DFT results

Q: What does PBE0-D3(BJ) give for the gas-phase reaction AlCl2(OEt) → AlCl(OEt) + Cl?
A: The Al-Cl bond length to the leaving ligand in the reactant is 2.080 angstrom, the cumulative Wiberg-Mayer bond order of the leaving ligand to the remaining fragment is 0.94, the relaxed stretching force constant of the bond being broken is 269 N/m, the atoms-in-molecules (AIM) charge on the leaving ligand in the reactant is -0.81 e and the vertical electronic dissociation energy (unrelaxed fragments) is 485 kJ mol⁻¹.

Q: What does PBE0-D3(BJ) give for the gas-phase reaction AlCl2(Me-amd) → AlCl(Me-amd) + Cl (Me-amd: N,N'-dimethylacetamidinato)?
A: The Al-Cl bond length to the leaving ligand in the reactant is 2.108 angstrom, the cumulative Wiberg-Mayer bond order of the leaving ligand to the remaining fragment is 0.89, the relaxed stretching force constant of the bond being broken is 237 N/m, the atoms-in-molecules (AIM) charge on the leaving ligand in the reactant is -0.84 e and the vertical electronic dissociation energy (unrelaxed fragments) is 516 kJ mol⁻¹.

Task: estimate the PBE0-D3(BJ) result for the gas-phase reaction AlCl2 → AlCl + Cl.
Answer: Al-Cl bond length to the leaving ligand in the reactant 2.101 angstrom, cumulative Wiberg-Mayer bond order of the leaving ligand to the remaining fragment 1.00, relaxed stretching force constant of the bond being broken 241 N/m, atoms-in-molecules (AIM) charge on the leaving ligand in the reactant -0.81 e and vertical electronic dissociation energy (unrelaxed fragments) 310 kJ mol⁻¹

Task: estimate the PBE0-D3(BJ) result for the gas-phase reaction AlCl2(OiPr) → AlCl(OiPr) + Cl.
Answer: Al-Cl bond length to the leaving ligand in the reactant 2.083 angstrom, cumulative Wiberg-Mayer bond order of the leaving ligand to the remaining fragment 0.93, relaxed stretching force constant of the bond being broken 265 N/m, atoms-in-molecules (AIM) charge on the leaving ligand in the reactant -0.82 e and vertical electronic dissociation energy (unrelaxed fragments) 486 kJ mol⁻¹